DFT results

| Compound | Symmetry | Case | Method | Remark | Substitutional energy [eV] |
|---|---|---|---|---|---|
| tetragonal Pd₂Si | No. 139 | Pt-on-Pd substitution, +1.5% biaxial strain in the (001) plane, 1/16 doping | MS2 | doubtful: it includes the strain energy of another functional's geometry | -0.22 |
| LiAgCl2 | C2/m | Cd substituting for Li, 1 in 8 | GGA-PBEsol | doubtful: it includes the strain energy of another functional's geometry | 3.44 |
| trigonal MgCdZn₄O₆ | No. 156 | S-on-O substitution (site 3 of 6), 1/18 substitution | MACE-MPA-0+D3(BJ) (machine-learned potential) | - | 2.07 |
| cubic Na₂Cd₃S₄ | No. 215 | Pt-on-Na substitution (site 2 of 2), 1/8 substitution | PET-OMat-S (machine-learned potential) | - | 3.64 |